Simulation summary

crystal & symmetry & theory & harmonic mean of the directional hole effective masses [m0] \\
\hline
Al2CTe & R3m & r²SCAN+D3(BJ) & 0.281 \\